Calculated properties

## Au4In2La5Y (I4mm), lattice parameters set to La5YAu4Ag2 values
DFT (PBEsol) results
computed band gap: 0.00 eV